Computed values

| compound | space group | case | method | valence band maximum below the vacuum level [eV] |
|---|---|---|---|---|
| Zn2AlO2N (310) | Cmc21, #36 | outermost layer ZnO, subsurface ZnAlON, from the bulk band edges | DFT-r2SCAN | 6.36 |